Simulation summary

* BaBiNaO6Ti (F-43m), at 12 GPa: GLLB-SC effective mass of electrons 0.40 m_0
* AsLi6NbO8 (P2): vdW-DF-C09 effective mass of electrons 1.31 m_0